DFT results

[r2SCAN] hexagonal CuBaP (space group P-6m2): interband ε2 at 0.5 eV = 0.27, interband ε2 at 0.75 eV = 0.01, interband ε2 at 1 eV = 0.04, interband ε2 at 1.25 eV = 0.44, interband ε2 at 1.5 eV = 4.5, interband ε2 at 2 eV = 17
[r2SCAN] C14 YOs2 (space group P63/mmc): unscreened intraband plasma energy = 4.01 eV, unscreened plasma energy (minimum over polarisation directions) = 3.78 eV, localised surface plasmon Q factor (−ε1/ε2) for 633 nm light = 0.11, solar absorptivity of the opaque material = 37 %, visible light transmittance of a 10 nm film = 16 %, average interband dielectric loss factor ε″ over the 800–2500 nm band = 49
[r2SCAN] orthorhombic AuYOTe (space group Cmme): 5s-projected electron count per Te site in the occupied bands = 1.8, barycentre of the filled part of the Te 5s band referenced to the valence band edge Ev = -11.68 eV, 5p-projected electron count per Te site in the occupied bands = 4.6, barycentre of the filled part of the Te 5p band referenced to the valence band edge Ev = -2.94 eV
[r2SCAN] ScFe5 (space group F-43m): reflectivity (450 nm) = 56 %, reflectivity (550 nm) = 59 %, reflectivity (633 nm) = 65 %, reflectivity (650 nm) = 65 %